DFT results

compound & system & theory & remark & energy relative to AbBcBbA BcCaCcB stacking [meV per unit cell] & vertical separation between the closest atomic planes of neighboring layers [Å] & ΔV (top vacuum − bottom vacuum) [mV] \\
\hline
a bilayer of WSiGeN4 (N-Ge-N-W-N-Si-N from the bottom) on MoSi2N4 in AbBcBbA AbBcBbA stacking & sites lettered from the bottom, anions in capitals, strained to a common lattice & LDA & not checked against measurements & 46.70 & 3.567 & 532.3 \\